Computed values

Calculations on GeSSe (space group #24) with rSCAN yield an average volume per atom of 26 Å³ per atom.
Calculations on Ta$_2$Ti$_2$Ru (space group #139) with MACE-MPA-0 (machine-learned potential) (remark: without LO-TO splitting) yield a top zone-centre optical mode of 225 cm-1.
Calculations on CoBi$_2$O$_6$ (space group #162) (+2.4% uniaxial strain along [0001]) with r2SCAN+rVV10 yield a density of states within about 0.2 eV of the Fermi energy of 0.278 states/eV per atom, a degree of spin polarisation around E$_F$ of -94.17 %, a largest on-site spin moment of 2.708 Bohr magnetons, a strain energy E$_s$ of 2.276 meV per atom and a longitudinal stress in uniaxial tension (+) or compression (−) of 2.509 GPa.
Calculations on InPOS$_3$ (space group #1) with DFT-HSE06 yield a calculated VBM–CBM gap of 3.7 eV.
With DFT-r2SCAN, we obtain for Ca$_2$ZnNAs (space group #11) a ρ of 3.981 g/cc, an avg. NN distance r$_{NN}$ of 2.203 Å, a unit-cell edge length a of 6.675 Å, a unit cell dimension b of 3.843 Å, a c-axis length of 7.995 Å and a β angle of the conventional unit cell of 107.5 deg.
Calculations on SrCa$_3$Mg$_6$Ga$_2$ (space group #160) with DFT-HSE06 yield an average volume per atom of 27 Å³ per atom.
Calculations on PtZnC4N4 (space group P42/mcm) with HISS yield a calculated VBM–CBM gap of 6.1 eV.
With PET-OMat-S (machine-learned potential), we obtain for GeSi$_2$ (space group #156) (-2.4% uniaxial strain along [0001]) an average volume per atom of 21 Å³ per atom.